titanium(III) nitride (TiN) (Fm-3m), strained along the (110) plane normal, no lateral cell relaxation; PBEsol (remark: past the first instability in r2SCAN); true tensile stress (at 27% tensile strain) 60.0 GPa; true tensile stress (at 30% tensile strain) 60.2 GPa; true tensile stress (at 33% tensile strain) 60.1 GPa; true tensile stress (at 36% tensile strain) 59.6 GPa; true tensile stress (at 39% tensile strain) 59.0 GPa
wolfram (W) (Im-3m), strained along the (111) plane normal, no lateral cell relaxation; PBEsol; true tensile stress (at 18% tensile strain) 46.8 GPa; true tensile stress (at 21% tensile strain) 49.6 GPa; true tensile stress (at 24% tensile strain) 51.6 GPa; true tensile stress (at 27% tensile strain) 52.9 GPa; true tensile stress (at 30% tensile strain) 53.7 GPa; true tensile stress (at 33% tensile strain) 53.6 GPa
SiO2 (P3121), α-quartz structure, in uniaxial strain normal to (10-10), lateral lattice held; RPBE (remark: past the peak, where the crystal may have given way); true tensile stress (at 31.5% tensile strain) 40.2 GPa
lithium metatantalate (LiTaO3) (R3c), LiNbO3 prototype, uniaxial deformation normal to the (11-20) plane, zero transverse strain; r2SCAN; true tensile stress (at 1.2% tensile strain) 2.83 GPa; true tensile stress (at 3% tensile strain) 6.64 GPa; true tensile stress (at 6% tensile strain) 11.7 GPa; true tensile stress (at 7.5% tensile strain) 12.8 GPa; true tensile stress (at 8.1% tensile strain) 12.9 GPa; true tensile stress (at 9% tensile strain) 12.7 GPa
trisilicon tetranitride (Si3N4) (P6_3/m), β-Si3N4 structure, uniaxial tensile stress along [10-10]; PBEsol; true tensile stress (at 15% tensile strain) 47.4 GPa; true tensile stress (at 17.5% tensile strain) 53.4 GPa; true tensile stress (at 20% tensile strain) 57.9 GPa; true tensile stress (at 21% tensile strain) 59.0 GPa; true tensile stress (at 21.4% tensile strain) 59.3 GPa; true tensile stress (at 21.9% tensile strain) 59.5 GPa
NiAl (Pm-3m), under a constant hydrostatic pressure of 8 GPa, in tension along [100], other stresses relaxed, stress and strain counted from the hydrostatic state; r2SCAN (remark: past the first instability in r2SCAN); true tensile stress (at 55% tensile strain) 51.8 GPa; true tensile stress (at 57.5% tensile strain) 52.7 GPa; true tensile stress (at 60% tensile strain) 53.3 GPa; true tensile stress (at 62.5% tensile strain) 53.7 GPa; true tensile stress (at 65% tensile strain) 53.6 GPa; true tensile stress (at 67.5% tensile strain) 53.1 GPa
germanium (Ge) (Fd-3m), ordered Ti-for-Ge substitution (1 per 16 Ge sites), F-43m Ge15Ti cell, zero net charge, [111] tensile loading, transverse and shear stresses relaxed; PBEsol; true tensile stress (at 15% tensile strain) 11.0 GPa; true tensile stress (at 17.5% tensile strain) 11.6 GPa; true tensile stress (at 18.8% tensile strain) 11.7 GPa; true tensile stress (at 20% tensile strain) 11.6 GPa; true tensile stress (at 21.2% tensile strain) 11.4 GPa; true tensile stress (at 22.5% tensile strain) 11.2 GPa
tantalum(III) nitride (TaN) (P-6m2), WC-type, [2-1-10] tension under a constant hydrostatic pressure of 4 GPa, other stress components relaxed, stress and strain relative to the hydrostatic state; RPBE; true tensile stress (at 1% tensile strain) 5.35 GPa; true tensile stress (at 2.5% tensile strain) 13.0 GPa; true tensile stress (at 5% tensile strain) 24.6 GPa; true tensile stress (at 7.5% tensile strain) 34.0 GPa; true tensile stress (at 10% tensile strain) 42.0 GPa; true tensile stress (at 12.5% tensile strain) 48.4 GPa
gallium monoarsenide (GaAs) (F-43m), uniaxial tension along [100] superimposed on a constant hydrostatic pressure of 8 GPa, other stress components relaxed, stress and strain relative to the hydrostatic state; RPBE (remark: past the first instability in r2SCAN); true tensile stress (at 27.5% tensile strain) 20.3 GPa; true tensile stress (at 30% tensile strain) 19.6 GPa
magnesium monoxide (MgO) (Fm-3m), [111] tensile deformation with full transverse and shear relaxation; RPBE; true tensile stress (at 1% tensile strain) 3.11 GPa; true tensile stress (at 2.5% tensile strain) 7.73 GPa; true tensile stress (at 5% tensile strain) 15.2 GPa; true tensile stress (at 7.5% tensile strain) 22.3 GPa; true tensile stress (at 10% tensile strain) 28.9 GPa; true tensile stress (at 12.5% tensile strain) 35.1 GPa
titanium disilicide (TiSi2) (Fddd), C54 phase, lattice parameters b < a < c, loaded normal to the (100) planes, cell laterally clamped; PBEsol; true tensile stress (at 1.2% tensile strain) 3.86 GPa; true tensile stress (at 3% tensile strain) 8.96 GPa; true tensile stress (at 6% tensile strain) 15.6 GPa; true tensile stress (at 9% tensile strain) 20.5 GPa; true tensile stress (at 12% tensile strain) 23.7 GPa; true tensile stress (at 13.7% tensile strain) 24.3 GPa
moly disilicide (MoSi2) (I4/mmm), C11b crystal, stretched in the [001] direction, cell otherwise free to relax; RPBE (remark: past the first instability in r2SCAN); true tensile stress (at 10% tensile strain) 27.9 GPa; true tensile stress (at 12.5% tensile strain) 30.9 GPa; true tensile stress (at 15% tensile strain) 32.6 GPa; true tensile stress (at 17.5% tensile strain) 33.4 GPa; true tensile stress (at 20% tensile strain) 33.1 GPa; true tensile stress (at 22.5% tensile strain) 32.3 GPa